Computed values

ordered In0.5Al0.5P in P-4m2, Br dopant on a P site / DFT-r2SCAN / Bader charge of the Br atom in charge state +2 -0.76 e / Bader charge of the Br atom in charge state 0 -0.88 e